Hf$_{0.5}$Zr$_{0.5}$O$_{2}$/SiO$_{2}$ gate stack on Si(001), Zr atom (bonded to 6 O at 2.01 to 2.34 Å; 2.2 Å from the defect's centre; 3.1 Å into the amorphous Hf0.5Zr0.5O2 from the SiO2/Hf0.5Zr0.5O2 interface nearest the channel's lower face) at an O vacancy (charge 0; 0.9 Å into the amorphous Hf0.5Zr0.5O2 from the SiO2/Hf0.5Zr0.5O2 interface nearest the channel's lower face) in a stack; HSE (remark: one small model of the interface); q_Zr (IAO, ground state) 1.54 e